1. clean W(110), HfCl4 adsorbed on a full inhibitor layer of methanesulfonic acid (bound by MeSO3H → CH3SO3* + ½ H2; 6.1 per nm²), less one molecule per cell,, 1.48 nm² periodic slab model: r²SCAN+rVV10 d(Hf_mol···O_inh), shortest 2.17 Å, vertical position of the precursor's Hf atom relative to the topmost non-hydrogen atom of the unperturbed layer, positive above 2.1 Å, Q_Bader(adsorbate) -0.06 e
2. amorphous SiO2 with 4.1 OH per 100 Å² of surface, HfCl4 adsorbed on a full inhibitor layer of methanesulfonic acid (bound by MeSO3H + OH* → CH3SO3* + H2O; 3.4 per nm²), less one molecule per cell,, 1.45 nm² periodic slab model: r²SCAN+rVV10 (remark: one patch of a glass that a learned potential made; the slab has a lower form) d(Hf_mol···O_inh), shortest 2.23 Å, vertical position of the precursor's Hf atom relative to the topmost non-hydrogen atom of the unperturbed layer, positive above -0.1 Å, Q_Bader(adsorbate) -0.06 e
3. clean Cu(111), tetrakis(dimethylamido)hafnium adsorbed on a full inhibitor layer of HCOOH (bound by HCOOH → CHO2* + ½ H2; 6.7 per nm²), 1.48 nm² periodic slab model: r²SCAN+rVV10 d(Hf_mol···O_inh), shortest 2.31 Å, vertical position of the precursor's Hf atom relative to the topmost non-hydrogen atom of the unperturbed layer, positive above 3.2 Å, Q_Bader(adsorbate) 0.25 e
4. amorphous Al2O3 with 7.2 OH per 100 Å² of surface, HfCl4 adsorbed on a full inhibitor layer of ethanol (bound by EtOH + OH* → C2H5O* + H2O; 5.4 per nm²), less one molecule per cell,, 1.11 nm² periodic slab model: r²SCAN+rVV10 (remark: one patch of a glass that a learned potential made; the slab has a lower form) d(Hf_mol···O_inh), shortest 2.18 Å, vertical position of the precursor's Hf atom relative to the topmost non-hydrogen atom of the unperturbed layer, positive above 0.0 Å, Q_Bader(adsorbate) -0.09 e
5. amorphous TiO2 with 4.1 OH per nm², tetrakis(dimethylamido)hafnium adsorbed on a full inhibitor layer of acetylacetone (enol) (bound by Hacac + OH* → C5H7O2* + H2O; 2.0 per nm²), 1.46 nm² cell: r²SCAN+rVV10 (remark: one patch of a glass that a learned potential made) d(Hf_mol···O_inh), shortest 2.46 Å, closest approach of the molecule's N to any surface Ti atom 2.26 Å, closest approach of the molecule's Hf to any surface O atom 2.25 Å, vertical position of the precursor's Hf atom relative to the topmost non-hydrogen atom of the unperturbed layer, positive above -0.6 Å, Q_Bader(adsorbate) 0.20 e